DFT results

| Compound | Space group | System | Functional | Work function [eV] |
|---|---|---|---|---|
| SrCa2Ga (110) surface | #123 | t_film = 5.3 Å | DFT (r2SCAN) | 2.7 |
| SrNiSi2 (11-20) surface | #160 | t_film = 9.7 Å | DFT-PBEsol | 3.4 |
| IrNiCuAl | - | (110) slab, approx. thickness 8 Å, Ga instead of the outermost Al | hybrid DFT (HSE06) | 4.9 |
| Au5Ag6Cu (001) surface | #71 | t_film = 12.0 Å | DFT-PBEsol | 4.7 |
| MoP (110) surface | #109 | t_film = 7.9 Å | DFT-PBEsol | 4.5 |
| Hf2S3Te | - | Sb substituting for Te in a sheet, 1 in 6 | DFT (r2SCAN) | 5.2 |
| HfAuAg | - | (110) slab, approx. thickness 8 Å, Cu instead of the outermost Ag | hybrid DFT (HSE06) | 4.3 |
| Hf3TiAs4 (11-20) surface | #156 | t_film = 7.4 Å | DFT-PBEsol | 4.2 |
| Mg3PdZn | C2/m | (110) surface, 8.7 Å film | DFT-PBEsol | 3.6 |
| Ti2Ni2GeSi (010) surface | #26 | t_film = 14.0 Å | hybrid DFT (HSE06) | 3.8 |
| Ta2MoPd (110) surface | #123 | t_film = 11.4 Å | hybrid DFT (HSE06) | 4.6 |
| LaPtBN (100) surface | #129 | t_film = 9.5 Å | r2SCAN+SOC | 3.1 |